Simulation summary

Crystal	Space group	System	Method	Result
Hf3Al2	P42/mnm	(112) surface	r2SCAN meta-GGA	vacuum work function 4.16 eV
hP16-tungsten triboride	-	-	r2SCAN meta-GGA	r.m.s. velocity on the Fermi surface 6.79 10⁵ m/s; intraband plasma frequency for a-axis polarisation 2.53 eV; ħω_p,b 2.53 eV; plasma frequency ω_p along c 3.50 eV
monoclinic niobium(IV) telluride	-	-	r2SCAN meta-GGA	transport spin polarization (negative if minority spins dominate) 0.00 %; minimum plasma energy ħω_p over all directions 1.22 eV; free-carrier plasma frequency along the direction where it is highest 3.14 eV; resistivity–MFP product 40.6 10⁻¹⁶ Ω m²; resistivity–mean free path product along the most favorable axis 20.5 10⁻¹⁶ Ω m²; (ρλ)_max (worst axis) 101.9 10⁻¹⁶ Ω m²
RePd	P4/mmm	(001) surface plane	r2SCAN meta-GGA	vacuum work function 4.13 eV
Be2SnSiAs4	I-4	-	perturbation theory (r²SCAN)	ε_∞ (AMSET input) 10.6
Zn8Se7S	F-43m	-	HSE06 hybrid DFT	computed bandgap energy 2.39 eV
Sr2VCl6	P2_1/c	(10-4) surface plane	r2SCAN meta-GGA	surface energy γ 0.34 J/m2
CaPtF6	R-3	-	optB86b-vdW	formation enthalpy -2.46 eV atom⁻¹